At the PBEsol level, randomly placed Si atoms on Al sites in RuAl (#221) (6.1 defects per 100 lattice sites, i.e. 12% of the Al sublattice) shows a typical Si–Si nearest-neighbor distance of 3.79 Å, a typical interatomic distance from silicon to the closest aluminum atom of 2.96 Å, a typical interatomic distance from silicon to the closest ruthenium atom of 2.50 Å, a typical Al–Al nearest-neighbor distance of 2.94 Å, a typical interatomic distance from aluminum to the closest ruthenium atom of 2.56 Å and a typical Ru–Ru nearest-neighbor distance of 2.91 Å.